Within SCAN, In2B2P3As (P3m1) (remark: doubtful: it includes the strain energy of another functional's geometry) is found to have an enthalpy of formation of 0.03 eV/atom.